Simulation summary

According to r²SCAN, diffusion of the O interstitial or interstitialcy along the Σ13 (510)[001] symmetric tilt grain boundary in rock-salt TiN (remark: not checked against measurements) has an E_m along [001] of 1.11 eV, an E_m along [1-50] of 4.93 eV, a lowest-direction migration energy relative to bulk of 0.05 eV and a migration barrier in the easiest direction minus the bulk's, plus the segregation energy of -6.08 eV.
At the harmonic transition-state theory on RPBE//rev-vdW-DF2 level, the reaction H2* + I* → HI* + H* on Mo/Si-terminated tetragonal MoSi2(110) shows a common logarithm of the rate constant of the forward reaction in s⁻¹ per site, at 200 °C and unit coverages of -1.4, a common logarithm of the rate constant of the forward reaction in s⁻¹ per site, at 300 °C and unit coverages of 1.0, a common logarithm of the rate constant of the forward reaction in s⁻¹ per site, at 400 °C and unit coverages of 2.7 and a log10 of the reverse rate coefficient in s⁻¹ per surface site at 300 °C, for unit coverages of the reacting species of 11.8.
At the HSE06 level, a pair made of oxygen incorporated on the phosphorus sublattice and cadmium incorporated on the gallium sublattice (O_P–Cd_Ga) in GaP (gallium phosphide) (charge -1, spin 1/2, about C3v symmetry, nucleus: P with 4 Ga at 2.36 to 2.40 Å, 2.4 Å from the atom with the most spin, mean of 6 alike) (remark: this charge is never the stable one; probably depends on the cell's size; the isotropic part lacks core polarization) shows a ³¹P A-tensor principal component of least magnitude of 49.7 MHz, an intermediate-magnitude principal value of the ³¹P hyperfine tensor of 52.7 MHz and a largest-magnitude principal value of the ³¹P hyperfine tensor of 65.0 MHz.
At the HSE06-D3(BJ)//r2SCAN+rVV10 level, the reaction Ga(CH3)3(g) → Ga(CH3)2* + CH3* (dissociative adsorption; Ga(CH3)2 goes to the N atom and CH3 to the Al atom) at two top atoms that face each other across a trough (bare Al and bare N) on clean AlN (10-10) facet (1.23 nm² cell) (remark: r2SCAN+rVV10 missed its lab check on barriers; a higher saddle may lie on the way; the saddle covers only a later part of the step; the saddle may be that of another motion) shows an activation energy from the start of the reaction path of 0.06 eV and an E_TS relative to separated reactants of -2.23 eV.
At the ωB97M-V/SMD//B3LYP-D4 level, F⁻-induced Ga–O bond scission in the Ga2O3 model cluster GaCl2(H2O)-OGa(OH)2(H2O) in water (3 further explicit waters, etchant at 1 mol/L, a path on which the metal first binds the new group) (remark: this method missed its lab check; the metal has fewer neighbors than in many solids, so may react far more easily than its film; the metal may hold too few waters; ωB97M-V's barriers on metals are below measured ones; forms with a further bridge, which can be much lower, were left out) shows a gas-phase ΔE_el part of the activation Gibbs energy at 25 °C of 13.5 kJ/mol, an implicit solvation contribution to the free energy barrier at 25 °C of 6.8 kJ/mol, a contribution of the zero-point energy change to the free energy of activation at 25 °C of 0.9 kJ/mol, a thermal enthalpy contribution to ΔG‡ at 25 °C of -3.1 kJ/mol and an activation entropy term −TΔS‡ at 25 °C of 7.2 kJ/mol.
At the LDA level, wurtzite Al0.75Sc0.25N co-doped with Zn (4.17% of cation sites) and Hf (4.17% of cation sites) (stress-free, one quasi-random Al32Sc12Hf2Zn2N48 cell, lowest unconstrained path found for polarization reversal in 48 formula units) (remark: not checked against measurements) shows a polarization switching barrier of 66.4 meV per formula unit.
At the r²SCAN level, C on O's site next to Ta on Hf's site in monoclinic HfO2 in P21/c (in its lowest form at each charge) (remark: its two charges lie on unlike sites or axes; not checked against measurements) shows a charge-state transition level (2+/-) referenced to the VBM of 1.87 eV, a dε(+2/-1)/dP, referenced to the VBM of 6 meV/GPa and a pressure coefficient of the (+2/-1) transition level relative to the conduction band, as depth below the CBM of -1 meV/GPa.
At the LAK on r2SCAN geometries level, a Ga atom (bonded to 5 O; 3.42 Å from the defect) at interstitial H (charge -1; as H on metal; nearest metals In at 1.8 Å, In at 3.0 Å, Ga at 3.1 Å, Ga at 3.2 Å and Ga at 3.2 Å) in amorphous In-Ga-Zn oxide (In:Ga:Zn = 1:4:1) (remark: such values missed their lab check; a learned potential made the glass; usually not the lowest form at this charge; includes a lasting rearrangement of the glass) shows a NQCC C_Q for Ga-71 of 10.9 MHz.
At the PBEsol ΔSCF on r2SCAN+rVV10 geometries level, a Cl atom (in Cl5W; bonded to W; Cl-W 2.27 Å; one of 2 alike) of reacted WCl6 (split into Cl5W (on O and Zr) and Cl (on Zr)) on bare monoclinic ZrO2(-111) (coverage 0.75 per nm²) (remark: its lab check passed, but had no case like this; other products may be lower; less sure, as electrons probably drifted into a level that the hole pulls down) shows a binding energy E_b of the chlorine 2p3/2 level with respect to the vacuum level of the surface without adsorbates (calibrated to one measured line) of 204.58 eV.
According to r2SCAN+rVV10 with HSE06 band edges, iron incorporated on the zinc sublattice (Fe_Zn) in MgZnSe2 in P-4m2 (an ordered alloy) (remark: less sure for a partly filled d or f shell; the host's gap may be too narrow; this method missed its lab check) has a charge-state transition level (+/0) referenced to the VBM of 1.05 eV and a charge-state transition level (+/0) under the CBM of 1.89 eV.
According to HISS, O_i near SiO2 on polar-face 4H-SiC (model 3) (1.0 Å into the amorphous SiO2 from interface 1, the Si face, (0001), of 4H-SiC against SiO2, bonded to 2 Si at charge 0, bonded to 2 Si at charge -2) (remark: one site in one model; its rebonding leaves an atom further out short of a bond; the defect moves or rebonds away from this site; the same calculation in HSE06 missed its lab check) has a disproportionation energy U_eff for 2 D^q → D^(q+1) + D^(q−1), q = -1 of -1.05 eV.
At the PBEsol on r2SCAN geometries level, dissolved Li in IrSi in Pnma (rich limits set by the pure elements or spontaneous vacancies, ignoring other compounds) (remark: not checked against measurements) shows an equilibrium activation energy for diffusion by the interstitial mechanism, relative to its most stable site (Ir-rich limit) of 1.42 eV and an equilibrium activation energy for diffusion by the interstitial mechanism, relative to its most stable site (Si-rich limit) of 2.87 eV.
According to HSE06 on r2SCAN geometries, an O atom (bonded to 3 In and 1 Zn; 3.01 Å from the defect) at an O vacancy (charge 0; the missing O was bonded to 2 In, 1 Ga and 1 Zn; nearest metals Ga at 1.5 Å, In at 2.1 Å, In at 2.6 Å, Zn at 2.9 Å and Zn at 3.0 Å) in amorphous oxide with a metal composition of In:Ga:Zn = 3:2:1 (remark: such values missed their lab check; a learned potential made the glass; the sign means little, as η is near 1) has a nuclear quadrupole coupling constant C_Q of ¹⁷O of 3.07 MHz.
According to HISS, gold incorporated on the silicon sublattice (Au_Si) in beta-silicon carbide (net spin 2 μB at charge +1 and 3 μB at charge 0) has a configuration coordinate displacement ΔQ for the +1/0 transition of 0.63 amu^½ Å and a maximum ionic displacement between the +1 and 0 charge states of 0.06 Å.
According to r2SCAN+rVV10//rev-vdW-DF2, RhCl(CO)2* → Rh(CO)2* + Cl* on Al/Rh-terminated RhAl(110) with 5.9 Cl/nm² preadsorbed (1.01 nm² cell) (remark: the same calculation in rev-vdW-DF2 missed its lab check on clean surfaces' barriers; the saddle has no imaginary mode on a rigid slab; the clean surface's value is doubtful) has a transition-state energy relative to that on the clean surface, both referenced to the gas phase of 1.36 eV.
At the CCSD(T)//ωB97X-D3(BJ) level, the reaction of Mo(CH3O)F5 with CH3OH to form Mo(CH3O)2F4 and HF in the gas phase (remark: the same calculation in ωB97M-V missed its lab check on transition metals' reaction enthalpies) shows a 298 K reaction enthalpy of -37.7 kJ/mol.
At the r2SCAN on HSE06 geometries level, a pair made of nitrogen incorporated on the oxygen sublattice and fluorine incorporated on the oxygen sublattice (N_O–F_O) in θ-alumina (charge +1, spin 1/2, on the O site with 3 Al at a mean 1.83 Å and the O site with 3 Al at a mean 1.79 Å, about C1 symmetry, nucleus: N with 3 Al at 1.83 to 1.88 Å, part of the defect and with the most spin) shows a ¹⁴N nuclear quadrupole coupling constant of 5.45 MHz and an atomic spin population (Voronoi partitioning) of 0.840 electrons.
At the HSE06 level, a pair made of manganese incorporated on the gallium sublattice and magnesium incorporated on the gallium sublattice (Mn_Ga–Mg_Ga) in GaN (gallium nitride) (charge +1, spin 1, about Cs symmetry, nucleus: Ga with 4 N at 1.93 to 2.05 Å, 3.19 Å from the atom with the most spin) (remark: the isotropic part lacks core polarization) shows an isotropic hyperfine parameter a(⁶⁹Ga) of 25.4 MHz and a ⁶⁹Ga anisotropic hyperfine parameter b (A∥ = a + 2b) of 1.56 MHz.
At the r2SCAN on HSE06 geometries level, a pair made of tin incorporated on the gallium sublattice and iron incorporated on the gallium sublattice (Sn_Ga–Fe_Ga) in beta-gallium oxide in C2/m (charge +1, spin 5/2, on the Ga site with 6 O at a mean 2.00 Å and the Ga site with 6 O at a mean 2.00 Å, about C1 symmetry) shows a total spin population on the Fe atoms of 4.19 electrons, a total spin population on the Ga atoms of 0.04 electrons, a total spin population on the O atoms of 0.77 electrons and a total spin population on the Sn atoms of 0.00 electrons.
At the HSE06 level, C on B's site next to Si on B's site in h-BN in P63/mmc (at the measured lattice, charge +1, spin 1/2, about C1 symmetry, nucleus: N with 3 B at 1.45 Å, 3.0 Å from the atom with the most spin) shows a ¹⁴N isotropic hyperfine coupling constant of 16.1 MHz, a nitrogen-14 anisotropic hyperfine parameter (A∥ − a)/2 of 4.32 MHz, a ¹⁴N nuclear quadrupole coupling constant of -0.05 MHz, an atomic spin population (Voronoi partitioning) of 0.092 electrons, a site-projected net spin of s character (PAW sphere) of 0.006 electrons and a p-orbital spin population in the atom's PAW sphere of 0.051 electrons.
At the HSE06 level, tin in an interstitial position (Sn_i) in bixbyite scandium oxide (in the lowest form on its migration path) (remark: a rival form or path lies close; not checked against measurements) shows a minimum eigenvalue of the elastic dipole tensor P(q = +4), electron chemical potential at the VBM (positive for a defect that expands the host) of 15.3 eV, an intermediate principal value of the force dipole tensor (elastic dipole, positive for dilation of the crystal) in the +4 charge state, E_F at the valence band top of 17.0 eV and a P_max(q = +4, E_F = E_VBM), largest eigenvalue of the elastic dipole tensor (positive = expansion) of 21.3 eV.
At the transition-state theory on RPBE//r2SCAN+rVV10 level, the etch step (*Si)Ge(OH)3 + H2O(g) + H2O(g) → *SiH + Ge(OH)4(g) + H2O(g) (H2O breaking the last Ge-Si back bond, with a second H2O as the proton's relay; once the site has reacted with 2 H2O) on H-terminated Si0.5Ge0.5(100)-(2×1) with one H per dimer atom (at the Ge that starts bonded to O at 1.78, O at 1.79, O at 1.80 and Si at 2.39 Å, whose 2.39 Å bond breaks, 1.22 nm² cell) (remark: r2SCAN+rVV10 missed its lab check on barriers; a lower path may exist; one random arrangement of the alloy; this method's largest rise lies between other states) shows a log₁₀ of the surface reaction rate constant k (s⁻¹) from the adsorbed state at 25 °C of -18.4, a log₁₀ of the surface reaction rate constant k (s⁻¹) from the adsorbed state at 250 °C of -5.3 and a log₁₀ of the surface reaction rate constant k (s⁻¹) from the adsorbed state at 600 °C of 1.6.
According to RPBE//rev-vdW-DF2, the ALD surface step MoOCl4* + Si* → MoOCl3* + SiCl* on Mo(321) with 5.4 nm⁻² of preadsorbed Si (1.11 nm² cell) (remark: only an estimate, as no saddle converged; the clean surface's value is doubtful) has a transition-state energy relative to that on the clean surface, both referenced to the gas phase of 3.15 eV.
At the harmonic transition-state theory on RPBE//rev-vdW-DF2 level, cleavage of nitrogen from surface-bound CH2N, with CH2 and N both staying adsorbed, on NiAl(100) terminated by aluminum shows a log10 of the forward rate constant in s⁻¹ at 200 °C of -0.8, a log10 of the forward rate constant in s⁻¹ at 300 °C of 1.7, a log10 of the forward rate constant in s⁻¹ at 400 °C of 3.4 and a log10 of the reverse rate coefficient in s⁻¹ per surface site at 300 °C, for unit coverages of the reacting species of -7.7.